Computed values

compound & space group & system & method & remark & result \\
\hline
SrPtO₃ & Imma & -1% biaxial strain parallel to (100) & MACE-MPA-0 (machine-learned potential) & without LO-TO splitting & highest Γ-point phonon frequency 534 1/cm \\
TaMoN & P4/nmm & - & optB88-vdW & - & DOS within ~0.2 eV of EF 0.277 states/eV per atom \\
Sc3Zn2Ga & P-3m1 & -0.8% biaxial strain in the (0001) plane & GGA-PBEsol & - & lowest zone-centre optic mode frequency (negative when imaginary) 100.9 1/cm \\
Ag₂NaInBr₄ & P2/m & - & HSE06 hybrid DFT & - & calculated energy gap 2.34 eV \\